Simulation summary

intermetallic MoAl (space group Pmma, no. 51) / PBEsol / volume 15 Å³/atom
CdGe3C2 (space group P3m1, no. 156), at 5 GPa / LDA / density of states within about 0.2 eV of the Fermi level 0.245 states/eV per atom